{"compound": "Cd2CeIn3Rh", "space_group": "P-4m2", "system": "+3% biaxial strain in the (100) plane, other dimensions held", "method": "DFT-PBEsol", "magnetic moment per atom [Bohr magnetons per atom]": 0.10}
{"compound": "NbSe4V", "space_group": "P-6m2", "method": "PBE+D3(BJ)", "magnetic moment per atom [Bohr magnetons per atom]": 0.17}
{"compound": "KCrO2", "space_group": "C2/m", "method": "DFT-PBE", "magnetic moment per atom [Bohr magnetons per atom]": 0.00}
{"compound": "VSeTe", "space_group": "P-6m2", "system": "P-6m2 order with 30% unlike pairs", "method": "DFT (LDA)", "magnetic moment per atom [Bohr magnetons per atom]": 0.14}
{"compound": "CaMg4Nd", "space_group": "F-43m", "method": "DFT-PBEsol", "remark": "not the ground state", "magnetic moment per atom [Bohr magnetons per atom]": 0.67}
{"compound": "F6Ir3MnO4", "space_group": "Fm-3m", "method": "DFT (r2SCAN)", "magnetic moment per atom [Bohr magnetons per atom]": 0.36}
{"compound": "CoPd3Sn2Bi2", "space_group": "Cmc21", "method": "DFT-PBE", "magnetic moment per atom [Bohr magnetons per atom]": 0.00}
{"compound": "FeMn2CSn", "space_group": "P4/mmm", "system": "at 4 GPa", "method": "DFT (r2SCAN)", "magnetic moment per atom [Bohr magnetons per atom]": 1.74}
{"compound": "RuV3O9", "space_group": "C2/c", "method": "PBE+U", "magnetic moment per atom [Bohr magnetons per atom]": 0.08}
{"compound": "CuRh", "space_group": "Pm-3m", "method": "RPBE", "magnetic moment per atom [Bohr magnetons per atom]": 0.49}
{"compound": "CoCuNiPt", "space_group": "Pmmm", "method": "rev-vdW-DF2", "magnetic moment per atom [Bohr magnetons per atom]": 0.66}
{"compound": "CoFeO8Sb2", "space_group": "Imm2", "method": "PBE+U", "magnetic moment per atom [Bohr magnetons per atom]": 0.08}
{"compound": "AgMn3N", "space_group": "P-4m2", "system": "-1% biaxial strain in the (001) plane", "method": "DFT-PBEsol", "magnetic moment per atom [Bohr magnetons per atom]": 0.00}
{"compound": "AgCoInPd", "space_group": "P3m1", "method": "optB86b-vdW", "magnetic moment per atom [Bohr magnetons per atom]": 0.33}
{"compound": "Fe2H2HfTi", "space_group": "Amm2", "system": "+0.8% biaxial strain in the (001) plane", "method": "DFT-PBE", "remark": "doubtful", "magnetic moment per atom [Bohr magnetons per atom]": 0.06}
{"compound": "CoGe2Ti", "space_group": "P4/mmm", "method": "SCAN", "magnetic moment per atom [Bohr magnetons per atom]": 0.17}
{"compound": "HfS6TaV", "space_group": "P3m1", "system": "-1% uniaxial strain along [1-100]", "method": "PBE+D3(BJ)", "magnetic moment per atom [Bohr magnetons per atom]": 0.12}
{"compound": "MnCr2O4", "space_group": "F-43m", "system": "+2% biaxial strain in the (001) plane", "method": "DFT (LDA)", "magnetic moment per atom [Bohr magnetons per atom]": 0.86, "observed": "unstrained MnCr2O4 (spinel, Fd-3m): saturation moment per atom 0.171 μB"}
{"compound": "ClFeO", "system": "two-dimensional (2D) nanosheet", "method": "PBE+U", "remark": "not the ground state", "magnetic moment per atom [Bohr magnetons per atom]": 1.67}
{"compound": "AsMnRu", "space_group": "P-62m", "system": "-3% biaxial strain in the (0001) plane", "method": "DFT-PBEsol", "magnetic moment per atom [Bohr magnetons per atom]": 1.22, "observed": "unstrained AsMnRu (Fe2P type, P-62m): saturation moment per atom 1.3 μB"}
{"compound": "H6LiPbTi", "space_group": "F-43m", "method": "DFT (r2SCAN)", "magnetic moment per atom [Bohr magnetons per atom]": 0.09}
{"compound": "Ni4O8SnTi", "space_group": "F-43m", "method": "PBEsol+U", "remark": "not the ground state", "magnetic moment per atom [Bohr magnetons per atom]": 0.57}
{"compound": "MnCl2", "space_group": "C2/m", "system": "-2% biaxial strain in the (001) plane", "method": "DFT-PBEsol", "magnetic moment per atom [Bohr magnetons per atom]": 0.00}
{"compound": "PtS2Se2V", "system": "two-dimensional (2D) nanosheet", "method": "DFT-PBEsol", "magnetic moment per atom [Bohr magnetons per atom]": 0.19}